Calculated properties

At the a calculation of effective masses (r2SCAN on HSE06's structure, without spin-orbit coupling) level, Zn2Al3Sb3Se2 [R3m] (remark: or more) shows a highest hole effective mass in any crystal direction of 50 m_0.
At the DFT-r2SCAN level, MgGeN2 [I-42d, No. 122] shows a highest hole effective mass in any crystal direction of 1.39 m_0, an energy separation between the highest and second-highest valence bands at the VBM k-point of 0.17 eV, a minimum energy separation to the next conduction band for states near the CBM of 0.70 eV and a minimum energy spacing between the highest and second-highest valence bands near the band edge of 0.08 eV.
At the r2SCAN+rVV10 level, Tl2SrSe2 [R-3m, No. 166] shows a highest hole effective mass in any crystal direction of 0.46 m_0, an energy separation between the highest and second-highest valence bands at the VBM k-point of 1.34 eV, a minimum energy separation to the next conduction band for states near the CBM of 0.14 eV, a minimum energy spacing between the highest and second-highest valence bands near the band edge of 1.26 eV, an absolute CBM offset between spin channels of 0.00 eV and a magnitude of the exchange splitting of the valence band edge of 0.00 eV.
At the DFT-r2SCAN level, Tl2Ba2Si2O7 [R-3m] shows a highest hole effective mass in any crystal direction of 1.82 m_0, an energy separation between the highest and second-highest valence bands at the VBM k-point of 0.70 eV, a minimum energy separation to the next conduction band for states near the CBM of 1.45 eV and a minimum energy spacing between the highest and second-highest valence bands near the band edge of 0.48 eV.
At the DFT-r2SCAN level, PbHgI4 [C2/m, No. 12] shows a highest hole effective mass in any crystal direction of 1.34 m_0, an energy separation between the highest and second-highest valence bands at the VBM k-point of 0.40 eV, a minimum energy separation to the next conduction band for states near the CBM of 1.77 eV, a minimum energy spacing between the highest and second-highest valence bands near the band edge of 0.21 eV, an absolute CBM offset between spin channels of 0.00 eV and a magnitude of the exchange splitting of the valence band edge of 0.00 eV.
At the r2SCAN+rVV10 level, Ag2ZnTeI2 [Pmn21, No. 31] shows a highest hole effective mass in any crystal direction of 1.70 m_0, an energy separation between the highest and second-highest valence bands at the VBM k-point of 0.03 eV, a minimum energy separation to the next conduction band for states near the CBM of 1.01 eV, a minimum energy spacing between the highest and second-highest valence bands near the band edge of 0.02 eV, an absolute CBM offset between spin channels of 0.00 eV and a magnitude of the exchange splitting of the valence band edge of 0.00 eV.
At the DFT-r2SCAN level, Rb2AgSbCl6 [Fm-3m] shows a highest hole effective mass in any crystal direction of 0.454 m_0, an energy separation between the highest and second-highest valence bands at the VBM k-point of 1.31 eV, a m*_max (electrons and holes, all directions) of 0.45 m_0 and a heavier of the conduction- and valence-band DOS masses of 1.23 m_0.
According to DFT-r2SCAN, double perovskite Bi2FeCrO6 has a highest hole effective mass in any crystal direction of 5.40 m_0, an energy separation between the highest and second-highest valence bands at the VBM k-point of 0.36 eV, a minimum energy separation to the next conduction band for states near the CBM of 0.00 eV and a minimum energy spacing between the highest and second-highest valence bands near the band edge of 0.04 eV.
According to r2SCAN+rVV10, TiSe3 [P21/m] has a highest hole effective mass in any crystal direction of 12.65 m_0, a valence-band DOS effective mass of 1.51 m_0, an energy separation between the highest and second-highest valence bands at the VBM k-point of 0.05 eV and a minimum energy spacing between the highest and second-highest valence bands near the band edge of 0.00 eV.
According to DFT-r2SCAN, AgYS2 [Fd-3m, No. 227] has a highest hole effective mass in any crystal direction of 0.68 m_0, an energy separation between the highest and second-highest valence bands at the VBM k-point of 0.00 eV and a valence-band complexity factor of 12.5.
According to r2SCAN+rVV10, orthorhombic Sr2Ge has a highest hole effective mass in any crystal direction of 2.65 m_0, an energy separation between the highest and second-highest valence bands at the VBM k-point of 0.01 eV and a limited electron density-of-states effective mass of 0.35 m_0.
According to r2SCAN+rVV10, PtSnS [Pca21, No. 29] has a highest hole effective mass in any crystal direction of 0.76 m_0, an energy separation between the highest and second-highest valence bands at the VBM k-point of 0.73 eV, a minimum energy separation to the next conduction band for states near the CBM of 0.26 eV, a minimum energy spacing between the highest and second-highest valence bands near the band edge of 0.19 eV and a heavier-carrier mean m* of 0.51 m_0.